Computed values

Crystal	Space group	Method	Enthalpy of formation [eV/atom]
Hf6Ir7Al16	Fm-3m	r2SCAN	-0.9
SrAgAlF6	P-31c	r2SCAN	-3.4
SrLaRu2O6	Pmn2_1	r2SCAN	-2.2
Na2Ba3PaS6	C2/m	r2SCAN+rVV10	-2.0
Np(IO3)4	P4_2/n	r2SCAN+rVV10	-0.9
AlTi2O4	I-4	r2SCAN+U	-3.1
Sc6Pd5Sb	Cmmm	r2SCAN	-0.9
Cs2LiRh3F12	R-3m	r2SCAN	-2.3
K2Mo3As3	P-6m2	r2SCAN+rVV10	-0.4
K2BaNp2S7	I4/mmm	r2SCAN+rVV10	-1.7
Pd6Cu5Se	Immm	r2SCAN	-0.1
Y2PdCu	P4/mmm	r2SCAN	-0.6
NiMn15O32	R-3m	r2SCAN+U	-1.7
C12H14Br2N2O4Zn	P-1	r2SCAN+rVV10	-0.2
NdRu4Sb12	Im-3	r2SCAN	-0.4
Li2PbI4	C2/m	r2SCAN+rVV10	-1.1